Simulation summary

formula & symmetry & system & functional & remark & RPBE energy of CO2 fragments coadsorbed on neighboring sites [eV] \\
\hline
MnP-type tungsten phosphide(101) & Pnma & - & RPBE & on (101), next to W & -1.33 \\
YIn2Sn & P4/mmm & (111) surface & RPBE & on (111), C nearest to In, O to In and Y & 0.21 \\
GaGeTm2(10-1) & P21/m & - & RPBE & on (10−1), next to Tm & -1.87 \\
AsGaY2(101) & Cmcm & - & RPBE & on (101), C next to Ga, O to Ga and Y & -1.21 \\
In3GaBi4 & P-43m & (100) surface & RPBE & on (100), C nearest to In, O to Bi and In & 1.89 \\
Ruddlesden-Popper Eu2O4Ti(001) & - & - & RPBE & on (001), C next to Eu, O to Eu and O & 2.88 \\
Ce2CoCuGe4(113) & Amm2 & - & RPBE & on the Co side of (113), C next to Ce and Co, O to Ce, Co and Ge & -0.40 \\
Ge2NdNi2(103) & I4/mmm & - & RPBE & on (103), C next to Ni, O to Ge and Nd & -1.33 \\
ordered InSb0.5P0.5(102) & I-42d & - & RPBE & on (102), C nearest to In, O to P & 1.24 \\
ordered In0.5Ga0.5Bi(102) & I-42d & - & RPBE & on (102), C nearest to Ga, O to Bi and Ga & 1.36 \\
luzonite-type In0.75Ga0.25As(100) & P-43m & - & RPBE & on (100), C nearest to In, O to As and In & 1.76 \\
Ti2CoNi & P4/mmm & (110) surface & RPBE & on (110), C next to Co, O to Co and Ti & -3.08 \\